First-principles data

r²SCAN gives Cs2PdSe2 [Immm, orthorhombic] (remark: without LO-TO splitting) a top optical phonon of 226 cm⁻¹.